Computed values

crystal; symmetry; method; mean atomic volume [Å³/atom]
SnPb2Cs3Cl9; P-3m1; r2SCAN+rVV10; 35.0